Calculated properties

crystal & symmetry & case & functional & remark & result & measured \\
\hline
SiC & R-3m & (11-20) surface, 6.2 Å film & LDA & doubtful: it includes the strain energy of another functional's geometry & γ$_{surf}$ 2.69 J m⁻² & SiC (phase not stated): mean surface energy 2.8 J/m² (ceramic) \\
(100)-oriented MgZnHgTe$_{3}$ surface & Imm2, #44 & 6.7 Å film & PBE & doubtful: it includes the strain energy of another functional's geometry & γ$_{surf}$ 0.29 J m⁻² & - \\
manganese sulfide & R$\bar{3}$m, #166 & neutral S vacancy, 28-atom cell & r2SCAN+rVV10 & - & total magnetic moment per cell 0.000 Bohr magnetons; maximum site-projected spin moment 4.287 Bohr magnetons & - \\
Cu2SeSO8 & Amm2, no. 38 & - & PBE & - & enthalpy of formation -0.78 eV/atom & - \\
hexagonal Laves phase ScOs$_{2}$ & - & - & PBEsol & - & average DOS within approximately ±0.4 eV of the Fermi level 0.899 states/eV per atom & - \\
Bi$_{4}$Sb$_{2}$Te$_{9}$ & - & isolated sheet & r2SCAN & - & IP 5.28 eV & - \\
Ga$_{6}$Te$_{3}$Se$_{2}$S & - & isolated sheet & PBE & doubtful & EA 4.07 eV & - \\
WP & - & (100) film, about 9 Å thick, with Sb for the outermost P & PBE & - & average DOS within approximately ±0.2 eV of the Fermi level 0.624 states/eV per atom & - \\
HfVO$_{4}$ & Cmmm, #65 & neutral O vacancy (next to 2 Hf and 1 V), 24-atom cell & PBEsol & - & total magnetic moment per cell 6.001 Bohr magnetons; maximum site-projected spin moment 1.542 Bohr magnetons & - \\
(110)-oriented bcc iron surface & Im$\bar{3}$m, #229 & 22.0 Å film & PBEsol & - & total magnetic moment per atom 2.28 μB per atom & - \\
SnSi2Ge3 & Cm & (010) surface, 8.1 Å film, hydrogen-capped & PBEsol & - & surface formation energy with respect to the bulk and H$_{2}$ molecules 0.287 J m⁻² & - \\
TiTaSi4 & F222 & neutral Ti vacancy, 36-atom cell & r2SCAN & - & average DOS within approximately ±0.4 eV of the Fermi level 0.291 states/eV per atom & - \\
ZnSiCS & R3m, #160 & As dopant on a C site, 1 in 7 & r2SCAN & doubtful: it relaxed to a cell whose proportions differ from the given one's by over 8% & average DOS within approximately ±0.4 eV of the Fermi level 0.186 states/eV per atom & - \\
β-Ag2Te & P21/c & (010) surface, 8.8 Å film & r2SCAN & - & EA 4.75 eV & - \\
(11$\bar{2}$0)-oriented titanium aluminide surface & P$\bar{6}$m2, #187 & 8.5 Å film & PBEsol & - & mean nearest-neighbour distance 2.713 angstrom; separation of the film's two opposite outermost atomic planes 7.000 angstrom; minimum atomic pair distance r$_{min}$ 2.678 angstrom & - \\
(010)-oriented ordered Ge$_{0.5}$Si$_{0.5}$O$_{2}$ surface & Cmmm, #65 & 6.1 Å film & HSE06@PBE & - & IP 9.34 eV & - \\